Within r²SCAN, RhAu$_5$ (Cm) is found to have an average volume per atom of 17.0 Å³ per atom.
MnIr2Pt (P4/mmm) was studied in r²SCAN, where its L* value equals 84, its CIELAB red-green coordinate a* equals 2, its color parameter b* equals -1 and its C* value in CIELAB color space equals 2.
Cu9S8 (Fm-3m) was studied in r²SCAN, where its average Bader volume of Cu equals 12.0 Å³ and its average Bader volume of S equals 21.7 Å³.
Within r²SCAN+rVV10, MnRhSe4 (P2/m) is found to have a largest local spin moment inside an integration sphere of 3.25 Bohr magnetons.
LaIn$_2$Ge (P4mm) was studied in r²SCAN, where its density of states at the Fermi energy equals 0.31 per eV per atom.
Within r²SCAN+rVV10, RbNa$_2$GaP$_2$ (Ibam) is found to have an average volume per atom of 25.6 Å³ per atom.
LaCu4Si3 (P4/mmm) was studied in r²SCAN, where its average net Bader charge per La atom equals 1.48 e, its average net Bader charge per Cu atom equals -0.14 e and its average net Bader charge per Si atom equals -0.30 e.
AcCH (C2/m) was studied in r²SCAN, where its H 1s PDOS per atom integrated over occupied states equals 1.1 and its normalized first moment of the occupied H 1s projected density of states about E$_F$ equals -4.05 eV.